Simulation summary

## La-substituted polar orthorhombic Hf₀.₇₅Zr₀.₂₅O₂ with La on 12.5% of cation sites and 3.12% of the O sites vacant to compensate it, stress-free, one quasi-random Hf21Zr7La4O62 cell, uniform polarization reversal with the polar and spacer layers swapping roles
r²SCAN+rVV10 results
average relative displacement of anions and cations on polarization reversal: 0.467 Å
effective charge of an anion over its travel: -1.95 e

## Pca2₁ Hf₀.₇₅Zr₀.₂₅O₂ with 3.12% Ge on the cation sites, stress-free, one quasi-random Hf23Zr8GeO64 cell, uniform polarization reversal with oxygen crossing the cation planes, through Pbcm
r²SCAN+rVV10 results
average relative displacement of anions and cations on polarization reversal: 0.731 Å
effective charge of an anion over its travel: -2.05 e

## polar orthorhombic (Pca21) HfO2 with Mg on 6.25% of the cation sites and W on 6.25% of the cation sites, stress-free, one quasi-random Hf28Mg2W2O64 cell, uniform polarization reversal with the polar and spacer layers swapping roles
r²SCAN+rVV10 results
average relative displacement of anions and cations on polarization reversal: 0.555 Å
effective charge of an anion over its travel: -1.97 e

## Mg-substituted polar orthorhombic Hf₀.₇₅Zr₀.₂₅O₂ with Mg on 3.12% of cation sites and 1.56% of the O sites vacant to compensate it, stress-free, one quasi-random Hf23Zr8MgO63 cell, uniform polarization reversal with the polar and spacer layers swapping roles
r²SCAN+rVV10 results
average relative displacement of anions and cations on polarization reversal: 0.548 Å
effective charge of an anion over its travel: -1.95 e